Calculated properties

DD-RSH-CAM, as a correction to r²SCAN gives BaSrAl2Ge2N6 (110) in Pmc2_1 (remark: about 0.9 eV more on a face of like energy) a DD-RSH-CAM ionization energy (IE) of the lowest-energy facet of 3.39 eV and an electron affinity χ calculated with DD-RSH-CAM of -0.43 eV.

DD-RSH-CAM, with the vacuum from r²SCAN gives Ba2MgB6O12 (01-15) in R-3 a DD-RSH-CAM ionization energy (IE) of the lowest-energy facet of 9.24 eV.

DD-RSH-CAM, as a correction to r²SCAN+rVV10 gives Mg8SbP3N12 (010) in Cm (remark: a learned potential puts a cut that couldn't be used 0.27 J/m² lower) a DD-RSH-CAM ionization energy (IE) of the lowest-energy facet of 5.15 eV and an electron affinity χ calculated with DD-RSH-CAM of 0.32 eV.

DD-RSH-CAM, as a correction to r²SCAN predicts that Cs2SnF4 (001) in Pnma has a DD-RSH-CAM ionization energy (IE) of the lowest-energy facet of 4.81 eV and an electron affinity χ calculated with DD-RSH-CAM of 0.08 eV.

DD-RSH-CAM, as a correction to r²SCAN gives the (010) surface of Rb2SnF4 in Pnma a DD-RSH-CAM ionization energy (IE) of the lowest-energy facet of 5.29 eV and an electron affinity χ calculated with DD-RSH-CAM of 1.04 eV.

DD-RSH-CAM, as a correction to r²SCAN predicts that Si3AsN3 (10-10) in P6_3mc has a DD-RSH-CAM ionization energy (IE) of the lowest-energy facet of 6.48 eV and an electron affinity χ calculated with DD-RSH-CAM of 3.09 eV.

DD-RSH-CAM, as a correction to r²SCAN+rVV10 predicts that Mg11(CN2)9(OH)2Cl2 (0001) in P-3m1 has a DD-RSH-CAM ionization energy (IE) of the lowest-energy facet of 4.20 eV and an electron affinity χ calculated with DD-RSH-CAM of -0.08 eV.

DD-RSH-CAM, as a correction to r²SCAN predicts that the (110) surface of Cs12SiTe3F10 in Im-3m has a DD-RSH-CAM ionization energy (IE) of the lowest-energy facet of 3.30 eV and an electron affinity χ calculated with DD-RSH-CAM of -1.21 eV.

DD-RSH-CAM, as a correction to r²SCAN gives Al2S3 (0001) in R-3c a DD-RSH-CAM ionization energy (IE) of the lowest-energy facet of 7.88 eV and an electron affinity χ calculated with DD-RSH-CAM of 4.20 eV.

DD-RSH-CAM, as a correction to r²SCAN predicts that K4SeS (101) in P4/mmm has a DD-RSH-CAM ionization energy (IE) of the lowest-energy facet of 4.67 eV and an electron affinity χ calculated with DD-RSH-CAM of 0.13 eV.

DD-RSH-CAM, as a correction to r²SCAN gives Li6O2Te (001) in Pbam (remark: from the mean of two faces 1.5 eV apart) a DD-RSH-CAM ionization energy (IE) of the lowest-energy facet of 5.05 eV and an electron affinity χ calculated with DD-RSH-CAM of 1.29 eV.